First-principles data

- PdCoY4(110) (space group C2/c, #15), film 12.7 angstroms in thickness: r2SCAN+rVV10 work function φ 3.32 eV
- Ru2MoTi3(101) (space group P4/mmm, #123), film 11.6 angstroms in thickness: r2SCAN+SOC work function φ 3.77 eV
- ScTe3, sheet: DFT-LDA (remark: doubtful) work function φ 4.74 eV
- SnInCu(101) (space group P4_2/mmc, #131), film 14.6 angstroms in thickness: r2SCAN meta-GGA work function φ 4.29 eV
- Al4RhLa2Ge2(100) (space group I4/mmm, #139), film 6.4 angstroms in thickness: DFT (PBEsol) work function φ 3.75 eV
- Ga2Pt4Ca3(001) (space group C2/m, #12), film 16.9 angstroms in thickness: HSEsol work function φ 2.96 eV
- GaFeHf4(110) (space group P4/mcc, #124), film 9.0 angstroms in thickness: DFT (PBEsol) work function φ 3.30 eV
- α-Cu4Ti(100), film 5.8 angstroms in thickness: DFT (PBEsol) work function φ 4.59 eV
- CaAs2(001) (space group Pnma, #62), film 20.7 angstroms in thickness: HISS work function φ 3.46 eV
- MnSrGe(100) (space group P4/nmm, #129), film 4.0 angstroms in thickness: HSE06 hybrid DFT (remark: doubtful) work function φ 3.31 eV
- Ni2Pd4Ge2Si(010) (space group Amm2, #38), film 21.7 angstroms in thickness: r2SCAN meta-GGA work function φ 4.64 eV
- NbFr2Br6(111) (space group Fm-3m, #225), film 12.4 angstroms in thickness: optB86b-vdW work function φ 4.08 eV
- Sr3Au2In7 (space group C2/m), (100) surface, 10.0 Å film: r2SCAN+rVV10 work function φ 3.50 eV
- W2O3I4 (space group C2/m), sheet, 1 layer: r2SCAN meta-GGA work function φ 4.86 eV
- NbCaB4(11-20) (space group P6/mmm, #191), film 9.3 angstroms in thickness: HSE06 hybrid DFT work function φ 3.61 eV
- Cu6Ag(010) (space group Immm, #71), film 7.0 angstroms in thickness: HSE06 hybrid DFT work function φ 4.11 eV